LAK ΔSCF on r2SCAN geometries gives an In atom (with a share of the trapped electrons; neighbours O at 2.12, 2.14, 2.27 and 2.44 Å; nearest metal In at 2.81 Å; 1.73 Å from the defect) at an O vacancy (charge 0; the missing O was bonded to 2 In and 1 Zn; nearest metals In at 1.7 Å, In at 2.0 Å, Zn at 2.6 Å, Ga at 3.4 Å and Ga at 3.7 Å) in amorphous InGaZnO4 (remark: not checked against measurements; a learned potential made the glass) a core-level In 3d binding-energy shift (relative to its element's mean in the defect-free film) of -0.18 eV.